{"compound": "monoclinic TlCrHfSe₄", "space_group": "P2/m", "method": "r2SCAN+rVV10", "volume per atom [Å³/atom]": 27}
{"compound": "monoclinic Ca₃CuZn₃", "space_group": "C2/m", "method": "r2SCAN", "volume per atom [Å³/atom]": 23}
{"compound": "tetragonal YZn₄", "space_group": "I4/mmm", "method": "r2SCAN", "volume per atom [Å³/atom]": 17}
{"compound": "monoclinic Li₄PaSe₄", "space_group": "C2/m", "method": "r2SCAN", "volume per atom [Å³/atom]": 26}